Crystal & Space group & Functional & Formation energy from the elements [eV atom⁻¹] \\
\hline
Cs$_{3}$I$_{2}$LiSe$_{2}$Zn & I-4m2, tetragonal & r2SCAN & -1.48 \\
HgMo$_{3}$Se$_{6}$ & C2/m, monoclinic & r²SCAN+rVV10 & -0.65 \\